{"formula": "Sc2O2Se", "sg": "P63/mmc", "xc": "r²SCAN+rVV10", "V/N [Å^3/atom]": 14.2}